When BaCaV2O6 [P-6m2] is calculated with GGA-PBE, the volume is 13.1 Å³ per atom. When P-copper tungsten sulfide ((001)-plane biaxial strain: -3%) is calculated with PBE+D3(BJ), the energy relative to the unstrained cell is 16.35 meV/atom and the mean in-plane stress, positive in tension is -4.386 GPa. We ran GGA-PBE on PZO [P4mm] ((001)-plane biaxial strain: -1.5%) and found that its calculated band gap is 2.23 eV. When Cs3AuS [P6_3/mmc] is calculated with SevenNet-l3i5 (machine-learned potential) (remark: doubtful: it relaxed to a cell whose proportions differ from the given one's by over 8%), the formation energy is -0.60 eV per atom.